ωB97X-D3(BJ) run on the gas-phase insertion ScCp2Cl + SiH2 → Sc(SiH2Cl)Cp2 (remark: the bond is only partly broken in the product) finished: Hirshfeld (stockholder) charge of scandium in the product = 0.30 e, Hirshfeld (stockholder) charge of silicon in the product = 0.09 e